{"compound": "MgI2", "space_group": "No. 166", "system": "(0001) in-plane biaxial strain of -1.5%", "method": "r2SCAN+rVV10", "total energy per atom referenced to zero strain [meV/atom]": 3.225, "mean in-plane stress σ_∥ (positive = tensile) [GPa]": -0.996}
{"compound": "AlBN2", "space_group": "No. 115", "system": "under +2.4% shear between [100] and [001]", "method": "hybrid DFT (HSE06)", "theoretical minimum vertical band gap [eV]": 4.388}
{"compound": "Ge2N2O", "space_group": "Cmc21", "system": "-3.6% biaxial strain in the (100) plane", "method": "HSE06@PBE", "theoretical minimum vertical band gap [eV]": 4.290}
{"compound": "L12 Fe3Pd", "space_group": "No. 221", "method": "DFT (r2SCAN)", "DOS within ~0.2 eV of E_F [states/eV per atom]": 0.972, "average electron speed at the Fermi level [10⁵ m/s]": 3.121, "near-E_F spin polarization [%]": -75.45, "largest on-site spin moment [μ_B]": 3.035}